Calculations on Bi3SbTe6 (space group Pm) ((001)-plane biaxial strain: +4.5%) with HSEsol yield a computed band gap of 0.21 eV.